Computed values

r²SCAN run on rhombohedral Hf2Ta3V2C7 (R3m), substitutional phosphorus impurity at the carbon site (P_C) (site 3 of 7), 4.76% P-doped finished: lattice constant a = 3.172 Å, lattice constant c = 53.51 Å, mean distance from the doped site to its 6 nearest neighbours = 2.425 Å, change in volume per atom = 2.121 %
GGA-PBEsol run on CaScTaIr2, (100)-oriented film, ≈9 Å thick, Ir → Cu substitution at the outermost Ir sites finished: density of states within about 0.2 eV of the Fermi level = 0.871 states/eV per atom, spin polarisation near the Fermi level = 4.39 %, largest spin moment on one atom = 0.328 μB
r²SCAN run on Fe2Ni5 (C2/m), (100) surface, 10.0 Å film (remark: doubtful: it includes the strain energy of another functional's geometry) finished: surface energy = 2.42 J/m2
HSE run on orthorhombic HfMoGe (Pnma), (001) face, 8.3 Å thin film finished: calculated band gap = 0.00 eV
WC run on Cr3Si-type Nb3Rh finished: density of states within about 0.4 eV of the Fermi level = 0.931 states/eV per atom
HSE run on monoclinic SrAgBiSe3 (P21/m), (010) face, 6.3 Å thin film finished: calculated band gap = 1.55 eV
optB88-vdW run on tetragonal Sc5RhAg4 (P4/mmm), (101) face, 9.7 Å thin film finished: work function = 3.68 eV
BEEF-vdW run on Sr2Pd5P2 (P4/mmm), neutral Sr vacancy (12-fold site), 36-atom cell, from the pure elements (remark: doubtful: it includes the strain energy of another functional's geometry) finished: formation energy = 2.82 eV